First-principles data

According to r²SCAN, LiInSi₂O₆ clinopyroxene has a D_calc of 4.03 g/cm^3, a ΔE vs. competing phases of 0 meV/atom and an atomisation energy per atom of 5.69 eV atom⁻¹.